Simulation summary

Compound; Case; Theory; Remark; Result
bare (0001)-oriented Ru; "band of the Ru-C stretch of CH bonded to two C and Ru (mixed with the skeletal bend at CH bonded to two C and Ru; the higher in wavenumber of 2 such; one mode per cell) at the reacting site after the step RuCp2 → Ru(C5H5)* + C5H5*, 1.0 nm² cell"; GGA-PBEsol; "such values missed their lab check in r2SCAN+rVV10; the product may have lower forms"; harmonic vibrational frequency 412 cm^-1
hexagonal germanium(IV) oxide; P–vacancy defect pair (P_Ge–V_Ge), charge -1, C1 symmetry, local vibrational mode: the 3rd highest of 6 found about its light atoms, in a phonon gap; HSE06 at r2SCAN's lattice; "its lab check passed, but had no case like this; further local modes may be missing"; harmonic frequency 689 cm^-1